Q: What does hybrid DFT (HSE06) give for BaAs2P (space group C2/m) (carriers: holes)?
A: The HSE06 minimum direct VB1–VB2 splitting near the VBM is 1.45 eV.

Q: What does r²SCAN+rVV10 with HSE06 band edges give for P4/nmm NaMgAs(001) on top of P21/m HfS3(001)?
A: The valence-band offset (film minus the substrate) is 0.797 eV and the conduction-band offset (film minus the substrate) is 0.615 eV.

Q: What does r²SCAN+rVV10 give for the Pm-3m ScF3(110)/C2/c Nb2O5(001) interface?
A: The work of separation W_sep is 1.23 J m⁻², the shortest interatomic distance across the interface is 2.02 angstrom and the potential step due to the interface dipole is 1.87 eV.

Q: What does HSE06 with spin–orbit coupling give for the interface of In0.8125Ga0.1875As with In0.25Al0.75As0.875P0.125, coherently strained to (110)-oriented InP?
A: The conduction-band offset (second layer minus the first layer) is 0.814 eV, the valence-band offset (first layer minus the second layer) is 0.453 eV, the computed E_g(first layer) is 0.460 eV and the computed E_g(second layer) is 1.73 eV.

Q: What does DFT (r2SCAN) give for Ca2Au2Pb (space group P4/mbm)?
A: The r2SCAN work of adhesion to Al(111) is 1.17 J m⁻², the interface energy γ_int with the (111) face of aluminum from r²SCAN is 0.43 J m⁻² and the adhesion-to-cohesion ratio for contact with aluminum (111) at the r²SCAN level is 0.621.

Q: What does r²SCAN+rVV10 give for P63/mmc La(0001) on P63/mmc AgAlO2(11-20)?
A: The shortest interatomic distance across the interface is 2.23 angstrom and the potential step due to the interface dipole is -0.513 eV.

Q: What does r²SCAN+rVV10 give for a Na(110) coating on Ta-terminated Ta2N(10−11)?
A: The work of separation W_sep is 1.57 J m⁻², the effective work of adhesion min(W_sep, 2γ_metal) is 0.526 J m⁻², the contact angle θ is 0 degrees and the interfacial spacing d is 2.09 angstrom.

Task: estimate the r²SCAN+rVV10 result for the Fm-3m Ag(110)/C2/m AlWO4(20-1) interface.
Answer: shortest interatomic distance across the interface 2.19 angstrom and potential step due to the interface dipole -1.35 eV

Q: What does r²SCAN+rVV10 give for the Pm-3m AuZn(110)/P4/mmm CoPt(100) interface, lattice match 3?
A: The work of separation W_sep is 3.22 J m⁻², the shortest interatomic distance across the interface is 2.48 angstrom and the ΔΦ (film relative to the substrate) is 0.188 eV.

Q: What does r²SCAN+rVV10 give for I4/mmm WSi2(110) on R-3c Al2O3(01-12), fit 2 (remark: this method failed a lab check: work of separation)?
A: The work of separation W_sep is 1.27 J m⁻².

Task: estimate the r²SCAN+rVV10 result for 2L-AlGeTe3.
Answer: interlayer normal stiffness 39.3 GPa/nm, k_s 9.03 GPa/nm and interlayer distance between facing atomic planes 3.64 angstrom

Q: What does r²SCAN+rVV10 give for the R-3m NiBr2(0001)/I-42m Cu2CdGeTe4(001) interface?
A: The work of separation W_sep is 0.231 J m⁻², the shortest interatomic distance across the interface is 3.30 angstrom and the potential step due to the interface dipole is 0.202 eV.